Calculated properties

crystal; case; method; remark; result
acac adsorbed on Al/Rh-terminated RhAl(110); acac: acetylacetonate; rev-vdW-DF2; this method missed its lab check; formation energy (gas-phase references: CH4, H2O, H2) 4.00 eV
CH2C(CH2)N adsorbed on δ-Ni2Si(100) (b < a < c setting) with Ni termination; -; optB88-vdW//rev-vdW-DF2; the same calculation in rev-vdW-DF2 missed its lab check; formation energy (gas-phase references: CH4, NH3, H2) 3.08 eV
Mo(111) with adsorbed SiOH; -; r²SCAN+rVV10//rev-vdW-DF2; the same calculation in rev-vdW-DF2 missed its lab check; formation energy (gas-phase references: H2O, SiH4, H2) -2.92 eV
(O2)_i in a-GaZnO (Ga:Zn = 2:1); at a site next to a void, relaxing in charge state 0 to triplet O2 with one O–Zn bond of 2.34 Å and the other O not bonded to any metal, Fermi level at the CBM, relative to O2 gas; HSE06 (relaxed in HSE06); "a learned potential made the glass; not checked against measurements, and a related check on crystals missed; without dispersion; one site in one model; includes a lasting rearrangement of the glass"; defect formation energy, q = 0 1.18 eV
SiFCH3 adsorbed on Ni/Si-terminated NiSi(111); -; rev-vdW-DF2; this method missed its lab check; formation energy relative to CH4(g), SiH4(g), HF(g) and H2(g) -1.81 eV
N on O's site in amorphous In-Ga-Zn oxide (In:Ga:Zn = 2:2:1); at an O site originally bonded to Ga at 1.83 Å, Zn at 1.99 Å, In at 2.18 Å, Fermi level at the conduction band minimum, against ½N2 and ½O2; DD-PBE0; "a learned potential made the glass; not checked against measurements, and a related check on crystals missed; one site in one model"; "defect formation energy, q = +1 6.10 eV; defect formation energy, q = -1 3.71 eV"
SiN* on Si-terminated Mo3Si(110); -; RPBE//rev-vdW-DF2; the same calculation in rev-vdW-DF2 missed its lab check; formation energy (gas-phase references: NH3, SiH4, H2) 0.25 eV
W(110) with adsorbed W(C2H4)Cl4; -; r²SCAN+rVV10//rev-vdW-DF2; "the same calculation in rev-vdW-DF2 missed its lab check; some starts fell apart, so it may be short-lived"; E_f (vs. W(s), CH4(g), HCl(g), H2(g)) -4.81 eV
interstitial F in amorphous InGaZnO4; at a site where it rests at charge -1 as a fluoride ion, with F bonded to Ga at 1.91 Å, Zn at 2.09 Å, Fermi level at the conduction band minimum, against ½F2; HISS; "a learned potential made the glass; not checked against measurements; one site in one model"; defect formation energy, q = -1 -3.92 eV
CN adsorbed on Al/Ni-terminated NiAl(110) precovered with 10.7 O per nm²; 0.94 nm² cell; optB88-vdW//rev-vdW-DF2; "the same calculation in rev-vdW-DF2 missed its lab check on clean surfaces; the surface itself rearranges"; "formation energy (gas-phase references: CH4, NH3, H2) 2.44 eV; ΔE_ads relative to the clean surface (positive = weaker adsorption) 0.25 eV"
SiHOC(CH3)(CHC(CH3)(O)) adsorbed on Ru/Si-terminated CsCl-type RuSi(110); -; RPBE//rev-vdW-DF2; the same calculation in rev-vdW-DF2 missed its lab check; formation energy relative to CH4(g), H2O(g), SiH4(g) and H2(g) 6.25 eV
SiHCH3 adsorbed on Si-terminated PtSi(011) (axes b < a < c); -; r²SCAN+rVV10//rev-vdW-DF2; the same calculation in rev-vdW-DF2 missed its lab check; formation energy (gas-phase references: CH4, SiH4, H2) -0.47 eV